Simulation summary

Compound; System; Theory; Remark; Result
(-111)-oriented monoclinic HfO2 after surface hydroxylation (2.3 × 10¹⁴ terminal and 2.3 × 10¹⁴ bridging OH groups/cm²); F atom (bonded to C, and to Hf of the surface) of intact adsorbed CH2F2, adsorbed at an areal density of 0.76/nm²; r2SCAN+rVV10; -; "bond length F-C 1.40 Å; bond length F-Hf (to the surface) 2.37 Å; height above the adsorbate-free surface's top heavy atom 0.5 Å"
adsorbate-free β-Si3N4(0001); F atom (bonded to C, and to Si of the surface) of intact adsorbed octafluorocyclobutane, adsorbed at an areal density of 0.67/nm²; r2SCAN+rVV10; "the surface is metastable, as it has a lower form; at best metastable, as a reacted form is lower"; "bond length F-C 1.42 Å; bond length F-Si (to the surface) 1.95 Å; height above the adsorbate-free surface's top heavy atom 1.1 Å"